DFT results

ZnNi3La2 [R-3m, #166]
functional: revTPSS
net magnetic moment μ: 0.00 μB per atom

LiSi2As3 [Cc]
functional: r²SCAN+rVV10
net magnetic moment μ: 0.00 μB per atom

CO2 [P42/mnm, #136]
functional: rev-vdW-DF2
net magnetic moment μ: 0.00 μB per atom

CoDy3O6 [Cmc21, #36]
functional: r2SCAN
remark: 4f moments left out
net magnetic moment μ: 0.40 μB per atom

eta-Fe5Si3
functional: r2SCAN
net magnetic moment μ: 0.00 μB per atom
experiment: saturation moment per atom 0.606 μB (D8_8 (Mn5Si3 type), 0 K)

FeNi4S4 [I-42m, #121]
functional: r2SCAN
net magnetic moment μ: 0.01 μB per atom

Bi2MgLa2 [I4/mmm, #139]
functional: r2SCAN
net magnetic moment μ: 0.00 μB per atom

Cu12TaNb3Te16 [I-43m]
functional: HSEsol
net magnetic moment μ: 0.00 μB per atom

ordered V3As0.2P12.8 [C2, #5]
functional: r2SCAN
remark: the magnetic order is undecided
net magnetic moment μ: 0.03 μB per atom

Sc2BaTe4 [Pnma, #62]
functional: r²SCAN+rVV10
net magnetic moment μ: 0.00 μB per atom

Nb2PdSn [Fm-3m]
functional: r2SCAN
net magnetic moment μ: 0.00 μB per atom

In3Pt2Sc3 [P-62m, #189]
functional: r2SCAN
net magnetic moment μ: 0.00 μB per atom